{"compound": "orthorhombic Sr2LaGa4", "space_group": "Immm", "method": "DFT (r2SCAN)", "ω_p [eV]": 2.35, "root-mean-square Fermi velocity [×10⁵ m/s]": 3.33, "resistivity–mean free path product (ρλ) [×10⁻¹⁶ Ω m²]": 31.2, "smallest principal plasma frequency [eV]": 1.18, "max. plasma freq. [eV]": 2.95, "product of bulk resistivity and mean free path (ρ_0λ) along the optimal axis [×10⁻¹⁶ Ω m²]": 21.3}
{"compound": "hexagonal HfOs2", "space_group": "P6_3/mmc", "method": "DFT (r2SCAN)", "ω_p [eV]": 2.86, "root-mean-square Fermi velocity [×10⁵ m/s]": 2.42, "resistivity–mean free path product (ρλ) [×10⁻¹⁶ Ω m²]": 16.5, "smallest principal plasma frequency [eV]": 2.49, "max. plasma freq. [eV]": 3.49, "product of bulk resistivity and mean free path (ρ_0λ) along the optimal axis [×10⁻¹⁶ Ω m²]": 11.8}